Within DFT (LDA), polar orthorhombic (Pca21) Hf0.5Zr0.5O2 with Sr on 3.12% of the cation sites and compensating vacancies on 1.56% of the O sites ((001) film at -1% biaxial strain, one quasi-random Zr16Hf15SrO63 cell) (remark: not checked against measurements) is found to have a mean static relative permittivity at constant strain of 22.3, a κ along the surface normal of the film (static, fixed strain) of 24.0, a mean optical dielectric constant of 5.28, a static dielectric constant for E ∥ a (long axis), clamped cell of 19.6, a static relative permittivity ε_r along the b axis at constant strain of 23.4 and an ε_33^S (static, polar axis c) of 24.0.
Within DFT-PBEsol, a rocksalt MgO/BeO (110) superlattice (2 and 2 cation planes in turn, stress-free, space group P1, pseudocubic axes a ≤ b, single domain at 0 K and fixed strain) (remark: not checked against measurements; the rock-salt cell is probably only metastable; r2SCAN+rVV10 misses the rise in permittivity seen in real (Be,Mg)O films) is found to have an average total (electronic + ionic) dielectric constant of 9.39, a static k value (out of plane) of 7.73, a total (electronic + ionic) dielectric constant along a of 9.09, a zero-frequency dielectric constant for E ∥ b of 8.99 and a static ε_r along c of 10.1.
Within DFT-PBEsol, monoclinic (P21/c) Hf0.5Zr0.5O2 with Ce on 6.25% of the cation sites (clamped to the polar phase's (111) plane at -1% biaxial strain, in its own lowest orientation, one quasi-random Hf15Zr15Ce2O64 cell) (remark: not checked against measurements; the monoclinic phase is strongly distorted) is found to have a mean static relative permittivity at constant strain of 27.3, a static out-of-plane κ at fixed strain, long axis ≈55° and twofold axis ≈55° from the film normal, normal within its acute angle of 25.4, a mean optical dielectric constant of 5.28, a smallest eigenvalue of the static ε_r tensor at zero strain change of 18.2, an intermediate principal value of the clamped static dielectric tensor of 25.0 and a largest eigenvalue of the static dielectric tensor at fixed strain of 38.6.
Within DFT-r2SCAN, Al-doped polar orthorhombic HfO2 (Pca2₁) with Al on 6.25% of cation sites and charge-compensating vacancies on 1.56% of O sites ((001) film at 0% biaxial strain, one quasi-random Hf30Al2O63 cell) (remark: not checked against measurements) is found to have a mean static relative permittivity at constant strain of 23.2, a κ along the surface normal of the film (static, fixed strain) of 25.9, a mean optical dielectric constant of 4.60, a static dielectric constant for E ∥ a (long axis), clamped cell of 19.3, a static relative permittivity ε_r along the b axis at constant strain of 24.4 and an ε_33^S (static, polar axis c) of 25.9.
Al/Nb co-doped tetragonal HfO2 (P42/nmc) with 6.25% Al and 6.25% Nb on the cation sites (stress-free, one quasi-random Hf28Al2Nb2O64 cell) was studied in DFT-r2SCAN (remark: the same calculation in r2SCAN+rVV10 missed its lab check; the tetragonal cell is distorted, and is tetragonal only on average; the cell is held, and may deform if free), where its mean static relative permittivity at constant strain equals 23.7, its smallest eigenvalue of the static ε_r tensor at zero strain change equals 16.3, its intermediate principal value of the clamped static dielectric tensor equals 25.8 and its largest eigenvalue of the static dielectric tensor at fixed strain equals 28.8.
Within r2SCAN+rVV10 with PBEsol's Born charges and ε∞, rutile-phase TiO2 with 5 substitutional Ge on the Ti sublattice per 8-formula-unit supercell (one quasi-random cell, stress-free, space group Immm, the ideal rutile cell's axes a ≤ b, single domain at 0 K and fixed strain) (remark: this method missed its lab check; undoped rutile TiO2 comes out much too soft) is found to have an average total (electronic + ionic) dielectric constant of 32.7, a total (electronic + ionic) dielectric constant along a of 37.2, a zero-frequency dielectric constant for E ∥ b of 37.2 and a static ε_r along c of 23.7.
Within DFT-PBEsol, tetragonal P42/nmc ZrO2 (clamped to the polar phase's (111) plane at 0% biaxial strain, in its own lowest orientation) (remark: the same calculation in r2SCAN+rVV10 missed its lab check) is found to have a mean static relative permittivity at constant strain of 52.0, an out-of-plane static dielectric constant (constant strain, fourfold axis ~55° from the surface normal) of 53.3, a smallest eigenvalue of the static ε_r tensor at zero strain change of 19.4, an intermediate principal value of the clamped static dielectric tensor of 64.8 and a largest eigenvalue of the static dielectric tensor at fixed strain of 71.9.
Hf0.5Zr0.5O2:Pb (3.12 cat%) in the monoclinic P21/c phase with compensating V_O on 1.56% of sites (stress-free, one quasi-random Zr16Hf15PbO63 cell) was studied in DFT (LDA), where its mean static relative permittivity at constant strain equals 19.1, its smallest eigenvalue of the static ε_r tensor at zero strain change equals 15.7, its intermediate principal value of the clamped static dielectric tensor equals 20.0 and its largest eigenvalue of the static dielectric tensor at fixed strain equals 21.5.
Within DFT (LDA), perovskite (SrTiO3)_8 containing 1 Sr-site Y and 1 Ti-site Al (one quasi-random cell, stress-free, space group P1, pseudocubic axes a ≤ b ≤ c, single domain at 0 K and fixed strain) (remark: the same calculation in r2SCAN+rVV10 missed its lab check; the cell is polar, so this may be a frozen ferroelectric's response; omits the quantum motion that keeps real SrTiO3 non-polar) is found to have an average total (electronic + ionic) dielectric constant of 112, a total (electronic + ionic) dielectric constant along a of 146, a zero-frequency dielectric constant for E ∥ b of 100 and a static ε_r along c of 91.1.
La/Ta co-doped tetragonal ZrO2 (P42/nmc) with 6.25% La and 6.25% Ta on the cation sites (stress-free, one quasi-random Zr28La2Ta2O64 cell) was studied in DFT-r2SCAN (remark: the same calculation in r2SCAN+rVV10 missed its lab check), where its mean static relative permittivity at constant strain equals 65.9, its smallest eigenvalue of the static ε_r tensor at zero strain change equals 20.6, its intermediate principal value of the clamped static dielectric tensor equals 62.1 and its largest eigenvalue of the static dielectric tensor at fixed strain equals 115.0.
rutile TiO2 with 1 Zr for Ti in 8 formula units ((101) film clamped to the lattice of SnO2, space group P1, the ideal rutile cell's axes, single domain at 0 K and fixed strain) was studied in DFT-PBEsol (remark: the same calculation in r2SCAN+rVV10 missed its lab check; for one orientation of the dopants; the cell is polar, so this may be a frozen ferroelectric's response; undoped rutile TiO2 comes out much too soft), where its average total (electronic + ionic) dielectric constant equals 106, its static relative permittivity along the film normal equals 127, its total (electronic + ionic) dielectric constant along a equals 72.9, its zero-frequency dielectric constant for E ∥ b equals 77.6 and its static ε_r along c equals 167.
monoclinic (P21/c) HfO2 with Al on 6.25% of the cation sites, Y on 6.25% of the cation sites and compensating vacancies on 3.12% of the O sites (stress-free, one quasi-random Hf28Al2Y2O62 cell) was studied in DFT-PBEsol, where its mean static relative permittivity at constant strain equals 17.8, its smallest eigenvalue of the static ε_r tensor at zero strain change equals 15.4, its intermediate principal value of the clamped static dielectric tensor equals 18.5 and its largest eigenvalue of the static dielectric tensor at fixed strain equals 19.4.
Within r2SCAN+rVV10, Mo:ZrO2, monoclinic P21/c, with Mo on 6.25% and compensating vacancies on 3.12% of the cation sites (stress-free, one quasi-random Zr29Mo2O64 cell) is found to have a mean static relative permittivity at constant strain of 20.8, a smallest eigenvalue of the static ε_r tensor at zero strain change of 17.7, an intermediate principal value of the clamped static dielectric tensor of 22.0 and a largest eigenvalue of the static dielectric tensor at fixed strain of 22.8.
Within DFT (LDA), polar orthorhombic (Pca21) Hf0.5Zr0.5O2 with Ba on 6.25% of the cation sites and compensating vacancies on 3.12% of the O sites ((111) film at +2% biaxial strain, one quasi-random Hf15Zr15Ba2O62 cell) (remark: not checked against measurements; the polar phase is strongly distorted) is found to have a mean static relative permittivity at constant strain of 29.0, a κ along the surface normal of the film (static, fixed strain) of 26.2, a mean optical dielectric constant of 5.25, a static dielectric constant for E ∥ a (long axis), clamped cell of 24.1, a static relative permittivity ε_r along the b axis at constant strain of 28.0 and an ε_33^S (static, polar axis c) of 35.0.
Hf0.5Zr0.5O2 (Pca2₁) ((001) film at +3% biaxial strain, one quasi-random Hf16Zr16O64 cell) was studied in DFT (LDA) (remark: not checked against measurements), where its mean static relative permittivity at constant strain equals 26.3, its κ along the surface normal of the film (static, fixed strain) equals 25.8, its mean optical dielectric constant equals 5.33, its static dielectric constant for E ∥ a (long axis), clamped cell equals 22.2, its static relative permittivity ε_r along the b axis at constant strain equals 31.0 and its ε_33^S (static, polar axis c) equals 25.8.
Within DFT-PBEsol, monoclinic HfO2 (P21/c) missing 6.25% of its O atoms, with the resulting vacancies uncompensated (stress-free, Hf32O60 cell) (remark: not checked against measurements) is found to have a mean static relative permittivity at constant strain of 18.9, a mean optical dielectric constant of 5.97, a smallest eigenvalue of the static ε_r tensor at zero strain change of 15.0, an intermediate principal value of the clamped static dielectric tensor of 19.7 and a largest eigenvalue of the static dielectric tensor at fixed strain of 21.9.
Within DFT-r2SCAN, Ca-doped polar orthorhombic ZrO2 (Pca2₁) with Ca on 3.12% of cation sites and charge-compensating vacancies on 1.56% of O sites ((001) film at +2% biaxial strain, one quasi-random Zr31CaO63 cell) (remark: not checked against measurements) is found to have a mean static relative permittivity at constant strain of 28.7, a κ along the surface normal of the film (static, fixed strain) of 31.0, a mean optical dielectric constant of 4.95, a static dielectric constant for E ∥ a (long axis), clamped cell of 22.7, a static relative permittivity ε_r along the b axis at constant strain of 32.4 and an ε_33^S (static, polar axis c) of 31.0.
Within r2SCAN+rVV10 with PBEsol's Born charges and ε∞, perovskite-structured SrTiO3 ((111) film clamped to the lattice of SrMoO3, space group Cc, pseudocubic axes a ≤ b ≤ c, single domain at 0 K and fixed strain) (remark: this method missed its lab check; functionals disagree over twofold along one direction; functionals give different space groups; the cell is polar, so this may be a frozen ferroelectric's response; omits the quantum motion that keeps real SrTiO3 non-polar) is found to have an average total (electronic + ionic) dielectric constant of 167, a static relative permittivity along the film normal of 120, a total (electronic + ionic) dielectric constant along a of 102, a zero-frequency dielectric constant for E ∥ b of 189 and a static ε_r along c of 209.
Hf0.5Zr0.5O2, tetragonal, S.G. P42/nmc, 6.25% of cation sites occupied by Ti (clamped to the polar phase's (111) plane at -1% biaxial strain, in its own lowest orientation, one quasi-random Hf15Zr15Ti2O64 cell) was studied in DFT (LDA) (remark: the same calculation in r2SCAN+rVV10 missed its lab check; the tetragonal cell is distorted, and is tetragonal only on average), where its mean static relative permittivity at constant strain equals 35.6, its out-of-plane static dielectric constant (constant strain, fourfold axis ~55° from the surface normal) equals 35.3, its smallest eigenvalue of the static ε_r tensor at zero strain change equals 19.6, its intermediate principal value of the clamped static dielectric tensor equals 40.1 and its largest eigenvalue of the static dielectric tensor at fixed strain equals 47.2.
Within r2SCAN+rVV10 with PBEsol's Born charges and ε∞, a (110)-oriented SrTiO3/SrZrO3 perovskite superlattice (1 and 1 cation planes in turn, stress-free, space group P21, pseudocubic axes a ≤ b, single domain at 0 K and fixed strain) (remark: this method missed its lab check; the cell is polar, so this may be a frozen ferroelectric's response; omits the quantum motion that keeps real SrTiO3 non-polar) is found to have an average total (electronic + ionic) dielectric constant of 42.9, a static k value (out of plane) of 58.3, a total (electronic + ionic) dielectric constant along a of 52.8, a zero-frequency dielectric constant for E ∥ b of 49.9 and a static ε_r along c of 26.1.
Within DFT-PBEsol, Pca2₁ HfO2 with 75% Zr on the cation sites (stress-free, one quasi-random Zr24Hf8O64 cell) is found to have a mean static relative permittivity at constant strain of 25.3, a static dielectric constant for E ∥ a (long axis), clamped cell of 22.0, a static relative permittivity ε_r along the b axis at constant strain of 27.9 and an ε_33^S (static, polar axis c) of 26.0.
polar orthorhombic (Pca21) ZrO2 with S on 3.12% of the anion sites (stress-free, Zr32O62S2 cell) was studied in DFT-PBEsol, where its mean static relative permittivity at constant strain equals 27.2, its static dielectric constant for E ∥ a (long axis), clamped cell equals 24.0, its static relative permittivity ε_r along the b axis at constant strain equals 29.4 and its ε_33^S (static, polar axis c) equals 28.1.
scandium-doped tetragonal HfO2 (space group P42/nmc) with Sc on 6.25% of its cation sites and compensating vacancies on 1.56% of its O sites (clamped to the polar phase's (111) plane at 0% biaxial strain, in its own lowest orientation, one quasi-random Hf30Sc2O63 cell) was studied in DFT-r2SCAN (remark: the same calculation in r2SCAN+rVV10 missed its lab check; the tetragonal cell is distorted, and is tetragonal only on average), where its mean static relative permittivity at constant strain equals 32.0, its out-of-plane static dielectric constant (constant strain, fourfold axis ~55° from the surface normal) equals 28.1, its smallest eigenvalue of the static ε_r tensor at zero strain change equals 20.6, its intermediate principal value of the clamped static dielectric tensor equals 29.2 and its largest eigenvalue of the static dielectric tensor at fixed strain equals 46.1.
Hf0.5Zr0.5O2:Mn (9.38 cat%) in the monoclinic P21/c phase with compensating V_O on 4.69% of sites (stress-free, one quasi-random Zr15Hf14Mn3O61 cell) was studied in r2SCAN+rVV10, where its mean static relative permittivity at constant strain equals 17.9, its smallest eigenvalue of the static ε_r tensor at zero strain change equals 15.8, its intermediate principal value of the clamped static dielectric tensor equals 18.7 and its largest eigenvalue of the static dielectric tensor at fixed strain equals 19.3.